First-principles data

Calculations on a neutral carbon interstitial (C_i) in Nb11W5 (space group Pm-3m) (32-atom cell, W-rich) with r2SCAN-L (remark: doubtful: it includes the strain energy of another functional's geometry) yield a formation energy of -0.36 eV.

Calculations on a neutral phosphorus vacancy (V_P) in Al7As5P2 (space group Imm2) (28-atom cell, from the pure elements) with optB88-vdW (remark: doubtful: it includes the strain energy of another functional's geometry) yield a formation energy of 4.05 eV.